When the reaction O-H* + (O)2Zr(NEtMe)2* → (O)3Zr(NEtMe)* + HNEtMe (later ligand exchange; following O-H* + Zr(NEtMe)4 → O-Zr(NEtMe)3* + HNEtMe and then O-H* + O-Zr(NEtMe)3* → (O)2Zr(NEtMe)2* + HNEtMe; the grafted Zr is bonded to two O and one OH of the surface) on hydroxylated α-Al2O3(0001), with 15.3 bridging OH per nm² (1.37 nm² cell) is calculated with r²SCAN+rVV10, the H-N distance at the transition state (a bond that the reaction forms) is 1.41 Å, the O-H distance at the transition state (a bond that the reaction breaks) is 1.15 Å, the Zr-N distance at the transition state (a bond that the reaction breaks) is 2.29 Å and the lower bound on the transition state's imaginary frequency is 742 cm-1.
When the reaction O-H* + SiH3(NiPr2) → O-SiH3* + HNiPr2 (first ligand exchange) on α-quartz SiO2(0001) with 9.7 geminal silanols per nm² (1.44 nm² cell) is calculated with r²SCAN+rVV10 (remark: the saddle covers only part of the step), the H-N distance at the transition state (a bond that the reaction forms) is 1.20 Å, the Si-O distance at the transition state (a bond that the reaction forms) is 3.33 Å, the O-H distance at the transition state (a bond that the reaction breaks) is 1.32 Å, the Si-N distance at the transition state (a bond that the reaction breaks) is 1.80 Å and the lower bound on the transition state's imaginary frequency is 116 cm-1.